Computed values

L10 PtZn by GGA-PBEsol => resistivity ρ at 300 K 3.1 μΩ·cm
LaYbIn₄ [P6̄m2, No. 187] by GGA-PBEsol => resistivity ρ at 300 K 50.9 μΩ·cm